Calculated properties

According to r2SCAN, KCu<sub>6</sub>P<sub>2</sub> (P4/mmm) has an unscreened Drude plasma frequency ħω_p of 4.67 eV, a lowest principal unscreened plasma frequency of 1.32 eV, an energy of the lowest plasmon mode of 13.61 eV, a solar absorptance of an opaque sample of 49 %, a luminous transmittance of a 10 nm thick film of 38 % and a spectral width of the hyperbolic regime of 1.07 eV.
According to r2SCAN, Nb3Mo2Ru (P4/mmm) has an unscreened Drude plasma frequency ħω_p of 5.66 eV, a lowest principal unscreened plasma frequency of 4.86 eV, an energy of the lowest plasmon mode of 11.29 eV, a plasmonic figure of merit −ε′/ε″ at 633 nm of 0.16, a solar absorptance of an opaque sample of 34 % and a luminous transmittance of a 10 nm thick film of 13 %.